According to HSE06, a single As vacancy near where Al$_2$O$_3$ meets the In-terminated (001) face of InAs (8.2 Å into the InAs from interface 2, the lower cation-terminated (001) face of InAs against Al2O3, at a site bonded to 4 In) (remark: one site in one model; one charge is only metastable; includes a wider rearrangement of the stack; a charge may be bound only by the small cell; this method missed its lab check; includes rebonding) has a vertical level above valence band of InAs (charge -2 to -3) of 1.50 eV, a relaxation energy after the vertical transition (charge -2 to -3) of 0.23 eV, a vertical level above valence band of InAs (charge -3 to -2) of 0.77 eV, a relaxation energy after the vertical transition (charge -3 to -2) of 0.50 eV and a mass-weighted displacement ΔQ between the charge states (-2/-3) of 18.8 amu^½ Å.